First-principles data

BiP5 (space group Cm, #8) | r2SCAN+D3(BJ) | ⟨d_NN⟩ (Bi site, 3-fold coordination) 2.653 angstrom